Calculated properties

With DFT-HSE06, we obtain for missing O atom near the interface of amorphous SiO2 with amorphous InGaZnO4 (a-InGaZnO4 side, 0.7 Å from interface 2, local coordination 1 In + 1 Si + 1 Zn) (remark: one site in one model; one charge is only metastable; the glass itself may hold the carrier; a lower structure may be missing; this method missed its lab check) a trap energy E_T − E_V for the +2/+1 transition, with respect to the a-InGaZnO4 valence band of 3.46 eV, a depth of the (+2/+1) defect level below the conduction band edge of amorphous InGaZnO4 of -0.84 eV, a trap energy E_T − E_V for the +2/+1 transition, with respect to the a-SiO2 valence band of 4.62 eV, a depth of the (+2/+1) defect level below the conduction band edge of amorphous SiO2 of 2.85 eV, a trap energy E_T − E_V for the +2/0 transition, with respect to the a-InGaZnO4 valence band of 3.21 eV and a depth of the (+2/0) defect level below the conduction band edge of amorphous InGaZnO4 of -0.59 eV.

With DFT-HSE06, we obtain for N substituting for O, with H added, near the a-Al2O3/a-InGaZnO4 interface (2.5 Å deep in a-InGaZnO4, measured from interface 1) (remark: one site in one model; a metastable level; the glass itself may hold the carrier; the passivant doesn't stay bonded at the defect; includes a wider rearrangement of the stack; its depth differs with its charge; this method missed its lab check) a trap energy E_T − E_V for the +4/+3 transition, with respect to the a-InGaZnO4 valence band of 2.16 eV.